{"compound": "CdHgSSe", "space_group": "P3m1", "system": "uniaxial strain ε = +1.5% along [11-20]", "method": "PBE", "remark": "without LO-TO splitting", "highest-frequency Γ mode without LO–TO splitting [1/cm]": 231}